First-principles data

Within PBEsol, Cu substituting for Pd (next to 4 Ag and 8 Pd) in Pd4Ag (C2/m) (1 in 28) (remark: doubtful: it relaxed to a cell whose proportions differ from the given one's by over 8%) is found to have a DOS within ~0.4 eV of EF of 1.364 states/eV per atom.
Sr2MnPt3Si4 (P-4m2) was studied in optB86b-vdW, where its DOS within ~0.4 eV of EF equals 0.552 states/eV per atom, its spin polarisation near the Fermi level equals -6.06 % and its maximum site-projected spin moment equals 2.785 μB.
The V(Zr)^× defect (site 3 of 6) in Zr2CN (P3m1) (36-atom cell) was studied in MS-B86bl, where its DOS within ~0.4 eV of EF equals 0.218 states/eV per atom.
The In(Sc)^× defect in ScCuIn (P31m) (27-atom cell) was studied in HSE03, where its DOS within ~0.4 eV of EF equals 0.362 states/eV per atom.
ordered PtSe1.5Te0.5 (P3m1) was studied in LDA, where its DOS within ~0.4 eV of EF equals 0.319 states/eV per atom.
A neutral Pt vacancy in CaPtGa (P-6m2) (36-atom cell) was studied in r2SCAN+SOC, where its DOS within ~0.4 eV of EF equals 0.534 states/eV per atom.
TaNb2Mn3 (P4/mmm) was studied in HSE06, where its DOS within ~0.4 eV of EF equals 0.225 states/eV per atom.
Within HSE06, Ca2Rh6B (Fm-3m) is found to have a DOS within ~0.4 eV of EF of 0.525 states/eV per atom.